Simulation summary

Task: estimate the r²SCAN result for a (112)-oriented HfCoAl2 surface (Cmcm) (non-spin-polarized).
Answer: work function Φ 4.42 eV

Q: What does r²SCAN+rVV10 give for a (111)-oriented Ba2HfNbO6 surface (Fm-3m)?
A: The work function Φ is 3.49 eV.

Q: What does r²SCAN give for a (11-26)-oriented ZrTa2B6 surface (P6/mmm)?
A: The work function Φ is 4.08 eV.

Task: estimate the r²SCAN result for a (201)-oriented In3Se2S2 surface (C2/m).
Answer: work function Φ 4.14 eV

Q: What does r²SCAN give for the (210) surface of ZrNb3 (Fm-3m)?
A: The work function Φ is 3.79 eV.

Task: estimate the r²SCAN result for a (10-1)-oriented Y2HfN3 surface (C2/m).
Answer: work function Φ 1.56 eV

Q: What does r²SCAN+rVV10 give for a (110)-oriented Sr3Bi2O surface (Pbam)?
A: The work function Φ is 3.73 eV.

Task: estimate the GGA-PBEsol result for a (101)-oriented Rh2Te surface (Pnma).
Answer: work function Φ 4.51 eV

Q: What does r²SCAN give for a (111)-oriented WRuOs surface (Cmcm)?
A: The work function Φ is 4.93 eV.

Task: estimate the r²SCAN result for the (010) surface of Ca3Pd (Pnma).
Answer: work function Φ 2.68 eV

Task: estimate the r²SCAN result for a (130)-oriented Nb3Ge surface (P4_2/n).
Answer: work function Φ 3.92 eV

Task: estimate the GGA-PBEsol result for the (221) surface of W2MoTc (Fm-3m).
Answer: work function Φ 4.30 eV

Task: estimate the r²SCAN result for the (210) surface of HfZr2O (Pnna).
Answer: work function Φ 3.73 eV

Q: What does GGA-PBEsol give for a (101)-oriented LaCuSnTe surface (P4/nmm)?
A: The work function Φ is 3.85 eV.

Task: estimate the r²SCAN result for a (01-15)-oriented SrSn2Bi2 surface (R-3m).
Answer: work function Φ 3.74 eV

Task: estimate the r²SCAN result for a (10-10)-oriented ZrNbN2 surface (P6_3/mmc).
Answer: work function Φ 3.26 eV

Task: estimate the r²SCAN+rVV10 result for a (110)-oriented La4As3 surface (I4/mmm).
Answer: work function Φ 2.77 eV

Q: What does r²SCAN give for a (110)-oriented TlBaAg2Cu2Se4 surface (Cmm2)?
A: The work function Φ is 4.88 eV.

Q: What does r²SCAN+rVV10 give for the (01-15) surface of SbTe4 (R-3m)?
A: The work function Φ is 4.48 eV.

Q: What does r²SCAN give for a (110)-oriented Li3Pd surface (Fm-3m)?
A: The work function Φ is 3.20 eV.

Q: What does r²SCAN give for a (10-17)-oriented ScZr4Os5 surface (R-3m)?
A: The work function Φ is 4.04 eV.

Q: What does r²SCAN give for a (010)-oriented Ruddlesden–Popper Sr3Ru2O7 surface (Ccce)?
A: The work function Φ is 1.95 eV.

Task: estimate the r²SCAN+rVV10 result for the (11-22) surface of BiGe2O6 (P-31m).
Answer: work function Φ 6.49 eV

Task: estimate the GGA-PBEsol result for a (110)-oriented Sc3SnB surface (Pm-3m).
Answer: work function Φ 2.58 eV